DFT results

At the PET-OMAD-S (machine-learned potential) level, IrPtRhTi (Pmmm, no. 47) (-1.5% [100] uniaxial strain) shows a lowest optical phonon frequency at Γ (imaginary shown as negative) of 124.6 1/cm.

According to GGA-PBEsol, ZnC₄H₄S₄ (C2, no. 5) (remark: without LO-TO splitting) has a highest-frequency Γ mode without LO–TO splitting of 2970 1/cm.